compound & symmetry & system & functional & remark & E$_{form}$ [eV atom⁻¹] & experimental value \\
\hline
Ga$_{3}$In$_{3}$P$_{4}$Sb$_{2}$ & Cm, #8 & - & PET-MAD-S 1.6+D3(BJ) (machine-learned potential) & - & -0.30 & - \\
Mo$_{2}$WNb & Fm$\bar{3}$m, #225 & - & r2SCAN meta-GGA & doubtful: it includes the strain energy of another functional's geometry & -0.10 & - \\
Hf$_{6}$BSn$_{2}$ & P$\bar{6}$2m, #189 & - & DFT (PBE) & - & -0.40 & - \\
ZrHfO$_{4}$ & P2$_{1}$/c, #14 & - & DFT (PBEsol) & - & -3.54 & - \\
CdI2 & - & sheet & rSCAN & doubtful: it includes the strain energy of another functional's geometry & -0.86 & - \\
VPbNAs & P3m1, #156 & - & DFT (PBEsol) & doubtful: it includes the strain energy of another functional's geometry & -0.21 & - \\
SnNi & Pnma, #62 & - & DFT (PBEsol) & - & -0.25 & SnNi (phase not stated): formation enthalpy -62.7 kJ/mol (298 K) \\
HfSrS$_{3}$ & Pm$\bar{3}$m, #221 & - & DFT (PBEsol) & - & -1.74 & - \\
Zr$_{4}$GeBi$_{7}$ & Pm, #6 & - & DFT (PBEsol) & - & -0.37 & - \\
HfPbSi2O8 & Pmmm & - & DFT (PBE) & - & -2.07 & - \\
Au$_{5}$V$_{4}$Ta$_{6}$ & P4$_{2}$/mnm, #136 & - & DFT (PBE) & - & 0.00 & - \\
Rh$_{3}$V$_{5}$Dy$_{2}$ & Ibam, #72 & - & DFT (PBE) & - & -0.19 & - \\